DFT results

| Compound | Space group | Theory | B0 [GPa] | experiment |
|---|---|---|---|---|
| germanium(IV) sulfide | R-3m | r²SCAN+rVV10 | 41 | GeS2 (amorphous): bulk modulus 13.5 GPa |